r²SCAN gives NaZn$_{2}$AlTe$_{4}$ (I-4, #82) a net spin moment of 0.00 μB per atom. r²SCAN gives Mn4Rh3Te4 (R3m) a mean atomic volume of 20.4 Å³ per atom. r²SCAN gives Y$_{3}$O (P6$_{3}$22, #182) a crystallographic density D$_{x}$ of 5.02 g cm⁻³, a decomposition energy ΔE$_{d}$ (compound minus competing phases) of 94 meV/atom, an E$_{coh}$ of 5.32 eV/atom and a total DOS at the Fermi energy of 0.86 per eV per atom. r2SCAN+rVV10 gives a neutral S-site vacancy in Ba$_{4}$Sr$_{12}$LaAsS$_{16}$ (I4/m, #87) a total magnetic moment difference (cell with one vacancy minus perfect cell) of 0.03 μ_B. r²SCAN predicts that Be$_{2}$Ga$_{2}$Al$_{4}$O$_{11}$ (11-1) (C2/c, #15) has an E$_{surf}$ of 1.57 J/m². r2SCAN+U predicts that Ti$_{3}$W$_{2}$O$_{12}$ (C2/m, #12) has a compression modulus of 186 GPa. r²SCAN gives PtZnSn (F-43m) a crystallographic density D$_{x}$ of 10.75 g cm⁻³, a decomposition energy ΔE$_{d}$ (compound minus competing phases) of 8 meV/atom, an E$_{coh}$ of 3.96 eV/atom and a total DOS at the Fermi energy of 0.36 per eV per atom. HSE06, as a correction to r2SCAN+rVV10 gives LuMgAl$_{3}$Te$_{3}$S$_{4}$ (0001) (P-3m1, #164) (remark: about 2.3 eV more on a face of like energy) a HSE06 ionization potential of the most stable surface of 5.54 eV and a depth of the HSE06 conduction band minimum below the vacuum level of 2.91 eV. r²SCAN gives Sc23SnSe24S24 (P-1) a crystallographic density D$_{x}$ of 4.07 g cm⁻³, a decomposition energy ΔE$_{d}$ (compound minus competing phases) of 81 meV/atom and an E$_{coh}$ of 4.80 eV/atom. r²SCAN predicts that Ti$_{2}$MoN$_{3}$ (R-3m, #166) has a modulus of elasticity in shear of 155 GPa and an E-modulus of 399 GPa. r²SCAN gives Ni$_{3}$Cu$_{2}$Be$_{4}$In (P4/nmm, #129) a net spin moment of 0.00 μB per atom. r2SCANh predicts that Ag$_{24}$BiO$_{4}$(PO$_{4}$)$_{7}$ (I23, #197) has an enthalpy of formation of -1.14 eV/atom.